DFT results

crystal	system	theory	result
α-cristobalite SiO2(101) with 4.9 single silanols per nm²	C atom (in a molecule with no bond to the surface; bonded to H, 2 C and Ru; one of 5 alike) of intact adsorbed (2,4-dimethylpentadienyl)(ethylcyclopentadienyl)ruthenium, coverage 0.61 per nm²	r²SCAN on r²SCAN+rVV10 geometries	C Bader charge (ground state) -0.14 e; final-state partial charge on C from Bader analysis, including the charge of the core hole -1.22 e; Bader electron gain ΔN of the adsorbate in response to core ionization (overestimates the transferred charge) 0.05; range of initial-state C 1s core-level shifts among like atoms (max − min) 0.14 eV
gaseous As(SiMe3)Cl2	name: dichloro(trimethylsilyl)arsine	ωB97X-D3(BJ)	Hirshfeld atomic charge of As 0.18 e; Hirshfeld charge on the trimethylsilyl ligand 0.10 e; Hirshfeld (stockholder) charge of each Cl atom -0.14 e